First-principles data

In4PbGe3Te4 (Pm), +1.5% biaxial strain in the (001) plane | r2SCAN+D3(BJ) | volume 33.5 Å³ per atom
Zr₂WAl (P4/mmm, No. 123) | PET-MAD-S 1.6 (machine-learned potential) | volume 19.3 Å³ per atom